First-principles data

## CuPt [Pmmn, No. 59]
EAM (force field) results
mean atomic volume: 12.9 A^3/atom